Calculated properties

| Crystal | System | Method | Remark | ΔE_B(Ni 2p3/2) relative to the substrate line [eV] |
|---|---|---|---|---|
| clean NiSi(010) (Pnma setting, b the shortest axis) | surface Ni atom (bonded to 4 Si, and to C of the adsorbate; 0.3 Å above the adsorbate-free surface's top heavy atom; one of 2 alike) beside intact adsorbed W(CO)6, adsorbed at an areal density of 0.89/nm² | RPBE ΔSCF on r2SCAN+rVV10 geometries | its lab check passed, but had no case like this; the thin slab distorts; the surface is metastable, as it has a lower form; a bond of the surface opens | -0.33 |